Calculated properties

alpha-quartz silicon dioxide (P3_221), N–Ge complex (N_O–Ge_Si), charge 0, spin 1/2, about C1 symmetry, nucleus: Si with 3 O at 1.60 to 1.61 Å and 1 N at 1.71 Å, 1.71 Å from the atom with the most spin by DD-PBE0 on HSE06 geometries → net spin on the atom (in its Voronoi cell) 0.008 electrons
elemental silicon-I, Y at a substitutional site (Y_Si), charge 0, spin 1/2, about C1 symmetry, nucleus: Si with 4 Si at 2.36 to 2.37 Å, 3.07 Å from the atom with the most spin, mean of 2 alike by PBEsol on HSE06 geometries (remark: sensitive to the k-mesh) → net spin on the atom (in its Voronoi cell) 0.017 electrons